ωB97M-V//ωB97X-D3(BJ) gives the reaction Cr(CO)4(PF3)⁺(g) → Cr(CO)3(PF3)⁺(g) + CO(g) (remark: not checked against measurements; far from the other functionals; a ground state's spin is unsure) a dissociation energy at 0 K of 0.35 eV.
PBE0-D3(BJ)//ωB97X-D3(BJ) gives the gas-phase abstraction Pt(CH3)3Cp + NH2 → Pt(CH2)(CH3)2Cp + NH3 (remark: the same calculation in ωB97M-V missed its lab check on activation energies) an activation enthalpy at 298 K (from separated reactants, doublet path) of 6.2 kJ/mol.
DD-PBE0 on HSE06 geometries predicts that a lanthanum–chlorine defect pair (La_Zr–Cl_O) in baddeleyite (ZrO2) (charge -1, spin 1/2, on the O site with 3 Zr at a mean 2.09 Å, about C1 symmetry, nucleus: Cl with 2 Zr at 2.46 to 2.49 Å, 2 O at 2.60 to 2.67 Å and 1 La at 2.78 Å, part of the defect, 2.49 Å from the atom with the most spin) has a net spin on the atom (in its Voronoi cell) of 0.014 electrons.
transition-state theory on RPBE//r2SCAN+rVV10 predicts that the reaction O-AlMe(OiPr)* + H2 → O-AlH(OiPr)* + CH4 (co-reactant's ligand exchange; following O-H* + AlMe2(OiPr) → O-AlMe(OiPr)* + CH4; the grafted Al is bonded to one O and one OH of the surface) on α-cristobalite SiO2(101) with 4.9 single silanols per nm² (1.63 nm² cell) (remark: r2SCAN+rVV10 missed its lab check on barriers) has a log10 of the rate of crossing the barrier in s⁻¹ (from the gas at 1 Torr, per free site, 100 °C) of -25.3, a log10 of the rate of crossing the barrier in s⁻¹ (from the gas at 1 Torr, per free site, 200 °C) of -19.2, a log10 of the rate of crossing the barrier in s⁻¹ (from the gas at 1 Torr, per free site, 300 °C) of -15.3 and a log10 of the rate of crossing the barrier in s⁻¹ (from the gas at 1 Torr, per free site, 400 °C) of -12.5.
r2SCAN+rVV10 on rev-vdW-DF2 geometries predicts that an ordered monolayer of the alcohol C8H18O (R-OH → RO* + ½ H2, R = octyl) on bare Pt(111) (3.75 molecules per nm², 1 per cell) (remark: not checked against measurements) has a reaction energy per molecule (from the uncoated surface and the gas, negative if favourable) of -0.35 eV and a work function of the uncoated surface of 5.85 eV.
r²SCAN gives Re on Ni's site in amorphous Ni50Ta50 (mean over sites) (remark: not checked against measurements; a learned potential made the glass; only 2 sites gave a value; sites were chosen for an easy hop of the host's atom) a binding energy to a neighbouring Ni vacancy (positive if they attract) of 0.23 eV and a barrier to hop into a neighbouring Ni vacancy of 1.46 eV.
r²SCAN predicts that an O atom (bonded to 1 In and 3 Zn; 3.18 Å from the defect) at interstitial H (charge -1; as a hydroxyl; nearest metals Zn at 2.5 Å, Zn at 2.6 Å, Ga at 2.7 Å, In at 2.7 Å and In at 2.8 Å) in amorphous indium gallium zinc oxide with an atomic ratio of In:Ga:Zn = 5:1:6 (remark: not checked against measurements; a learned potential made the glass; it may ionize in a larger cell; metals trap two of the electrons, and in HSE06 such forms are almost never as stable as charge +1; includes a lasting rearrangement of the glass; without the cell's charged background, about 0.2 eV higher per unit of positive charge; with the core hole its sign may differ) has an initial-state O 1s binding-energy shift (relative to its element's mean in the defect-free film) of 0.30 eV and an initial-state O 1s binding-energy shift (relative to the same atom without the defect) of 0.01 eV.
PBEsol on HSE06 geometries gives Sc on Al's site next to interstitial N in wurtzite AlN [P63mc] (charge +1, spin 1, about Cs symmetry) a net spin on all the Al atoms of 0.15 electrons, a net spin on all the N atoms of 1.77 electrons and a net spin on all the Sc atoms of 0.08 electrons.
HSE06 gives an O vacancy decorated with 2 F atoms in the interfacial region of SiO2 on the polar faces of Al0.25Ga0.75N (1.0 Å into a-SiO2 from interface 1, where SiO2 meets the metal-polar (0001) face of Al0.25Ga0.75N) (remark: one site in one model; one charge is only metastable; this method missed its lab check) a transition level above valence band of Al0.25Ga0.75N (+1/0) of -0.72 eV.
rev-vdW-DF2 on r2SCAN+rVV10 geometries predicts that the reaction Si-O + HCl → Si-Cl + H-O of one molecule with one Si-O bond in amorphous Si30B8O72 (borosilicate glass, 4 B : 15 Si) (site selected as typical, Si–O distance 1.61 Å, first shell of 4 O for the attacked Si and 2 Si for the leaving O, Si–O–Si = 144°) (remark: the same calculation in r2SCAN+rVV10 missed its lab check on reaction energies; the glass is a bond-switching model) has a reaction energy (from the free gas and the empty glass, negative if favourable) of 0.83 eV.
r²SCAN gives an extra Mg atom in amorphous SiOCN with 11% H (charge +1, mean over cells' lowest sites) (remark: this method missed its lab check; the glass is a bond-switching model; charge or spin leaves the guest in some cells) a distance from Mg to its nearest atom of 2.09 Å.
optB86b-vdW on r2SCAN geometries gives Ge migration by the vacancy mechanism in MoC [P-6m2] (on Mo's site, paired with a vacancy of Mo) (remark: the same calculation in r2SCAN missed its lab check) an activation energy of diffusion at a fixed vacancy concentration of 2.26 eV.
r2SCAN+rVV10 gives CoCp2 adsorbed on fluorinated rutile SnO2(110), with 4.7 terminal F and 4.7 bridging F per nm² (molecular adsorption, coverage 0.78 nm⁻²) (remark: a self-trapped state could be lower; the gap nearly closes, so it's sensitive to the cell and method) a net Bader charge on the adsorbate of 0.97 e, a vacuum level shift on adsorption of -3.81 eV and a magnitude of the adsorbate's Hirshfeld spin moment of 0.00 μB.
HSE06 on r2SCAN geometries predicts that an O atom (bonded to 1 In, 1 Ga and 1 Zn; 1.64 Å from the defect) at an O vacancy holding two H (charge +2; as one H on metal and a hydroxyl; the missing O was bonded to 1 In, 1 Ga and 1 Zn; nearest metals Zn at 1.9 Å, Ga at 2.1 Å, In at 2.9 Å, Ga at 3.3 Å and Ga at 3.3 Å) in amorphous indium gallium zinc oxide with an atomic ratio of In:Ga:Zn = 1:2:1 (remark: such values missed their lab check; a learned potential made the glass) has a quadrupole coupling C_Q of ¹⁷O of -4.38 MHz.
r2SCAN+rVV10//rev-vdW-DF2 gives the loss of one N atom from adsorbed N2O to the Mo(110) surface, leaving NO* and N*, at a C6H6 precoverage of 1.7 per nm² (cell cross-section 1.75 nm^2) (remark: the same calculation in rev-vdW-DF2 missed its lab check on clean surfaces' barriers; the barrier may be too high, as the path starts above the reactants' lowest state; the layer rearranges into a higher form than its reference, and a lower one may exist; a lower path, on which other bonds change too, may exist; the clean surface's cell may differ in width; the clean surface's value is doubtful) an energy of the transition state less that on the clean surface, both relative to the gas of 0.18 eV.
HSE06 on r2SCAN geometries gives an O vacancy with one H 3.5 Å away (charge 0; as H on metal; the missing O was bonded to 1 In, 1 Ga and 2 Zn; the metals nearest to the vacant site are In at 1.7 Å, In at 2.2 Å, In at 2.3 Å, Zn at 2.9 Å and Ga at 3.4 Å) in amorphous In-Ga-Zn oxide (In:Ga:Zn = 4:2:3) (remark: not checked against measurements; a learned potential made the glass; this form is never the stable one in HSE06) a standard deviation of the whole ESR pattern from In, Ga and H hyperfine splittings of 252.8 mT, a standard deviation of the whole ESR pattern from In, Ga and H hyperfine splittings (without the nucleus that adds most) of 62.2 mT and a participation ratio of the spin (as a share of a cell of about 170 atoms) of 0.053.
PBEsol on HSE06 geometries gives a silicon–calcium defect pair (Si_Ga–Ca_Ga) in alpha-GaN (charge +1, spin 1/2, about C1 symmetry, nucleus: Si with 4 N at 1.73 to 1.80 Å, part of the defect, 5.36 Å from the atom with the most spin) (remark: the isotropic part lacks core polarization) an isotropic ²⁹Si hyperfine coupling a of 0.57 MHz and an axial ²⁹Si hyperfine coupling b (A∥ = a + 2b) of -0.07 MHz.
r2SCAN+rVV10 predicts that InMe3 adsorbed on Si(111), with one OH on each top Si atom (molecular adsorption, coverage 0.87 nm⁻²) (remark: not checked against measurements; an idealized termination; at best metastable, as a reacted form is lower in r2SCAN+rVV10) has an adsorption energy (negative if bound) of -0.82 eV.
ωB97M-V/SMD//B3LYP-D4 gives the aqueous oxidation of the Si-B bond of SiH2(OH)-BH3⁻ (a cluster model of boron-doped silicon) by H2O2 with HCl (1 mol dm⁻³ preassociated etchant, 3 further water molecules treated explicitly, oxidation in one elementary step) (remark: this method missed its lab check) a Gibbs energy of the reactant complex relative to the separated reactants (25 °C) of 4.4 kJ/mol, a Gibbs energy of the transition state relative to the separated reactants (Si-O forms, B-O forms, Si-B breaks, O-O breaks and H transfer, 25 °C) of 110.2 kJ/mol and a Gibbs energy of the product complex relative to the separated reactants (25 °C) of -498.9 kJ/mol.
HISS predicts that the O interstitial at the SiO2/Si0.5Ge0.5(001) interface (Si0.5Ge0.5 strained to Si) (on the a-SiO2 side, 2.4 Å from interface 1, bonds to Si: 2 at charge 0, 2 at charge -2) (remark: one site in one model; shallow levels aren't counted; includes a wider rearrangement of the stack; its depth differs with its charge) has a stable charge across the gap of Si0.5Ge0.5 of -2 e.
LAK on r2SCAN geometries predicts that an O atom (neighbours Ga at 1.84 Å (which has 3 O), Ga at 1.88 Å (4 O), Zn at 2.02 Å (4 O); 3.26 Å from the defect) at an O vacancy with one H 3.9 Å away (charge 0; as H on metal; the missing O was bonded to 2 Ga and 1 Zn; the metals nearest to the vacant site are Zn at 1.4 Å, Ga at 1.9 Å, Ga at 2.3 Å, Zn at 3.1 Å and Zn at 3.7 Å) in amorphous indium gallium zinc oxide with an atomic ratio of In:Ga:Zn = 1:3:2 (remark: not checked against measurements; a learned potential made the glass; this form is never the stable one in HSE06) has an isotropic ¹⁷O hyperfine coupling of -36.8 MHz, a principal ¹⁷O hyperfine value (smallest in size) of -26.0 MHz, a principal ¹⁷O hyperfine value (middle in size) of -26.5 MHz and a principal ¹⁷O hyperfine value (largest in size) of -57.8 MHz.
r²SCAN gives an ordered substitutional alloy with Si occupying 1/16 of the Ru sites in Ru [P63/mmc] (charge-neutral Ru15Si cell with P-6m2 symmetry) a mean lattice constant a (of the host's cell) of 2.701 Å and a mean lattice constant c (of the host's cell) of 4.251 Å.
r²SCAN predicts that an O atom (bonded to 2 In and 2 Ga at 1.96 to 2.42 Å) in non-crystalline In-Ga oxide of metal composition In:Ga = 1:2 (quenched structure 8, no defects) (remark: such values missed their lab check; a learned potential made the glass) has a quadrupole coupling C_Q of ¹⁷O of 2.96 MHz and a field-gradient asymmetry η of 0.41.
optB88-vdW on rev-vdW-DF2 geometries predicts that an ordered monolayer of the sulfonic acid C18H38O3S (R-SO3H → RSO3* + H*, R = octadecyl, H* on a surface anion) on clean MgO(100) (molecular coverage 4.55 nm⁻², 2 per periodic cell) (remark: not checked against measurements) has a reaction energy per molecule (from the uncoated surface and the gas, negative if favourable) of -4.25 eV.